HSE06 ΔSCF on r2SCAN+rVV10 geometries gives a surface Zr atom (bonded to 6 O; 1.8 Å below the adsorbate-free surface's top heavy atom) beside reacted HfCp(NMe2)3 (turned into C11H24HfN3 (with H from the slab, on O)) on ZrO<sub>2</sub>(-111) (monoclinic, hydroxylated, bridging OH at 4.5 nm⁻²) (0.75 nm⁻² coverage) (remark: its lab check passed, but had no case like this; other products may be lower; less sure, as electrons probably drifted into a level that the hole pulls down; less sure for a transition metal in a compound) a core-level Zr 3d5/2 binding-energy shift (relative to the substrate's own line) of 0.06 eV. PBEsol on rescaled r2SCAN geometries gives a freestanding 0.43 nm thick membrane with (100) surface orientation, made of Mo<sub>3</sub>Si [No. 223] (3-atomic-layer film, mixed Mo–Si termination at each surface) a density of states at the Fermi level of 1.08 states/(eV atom).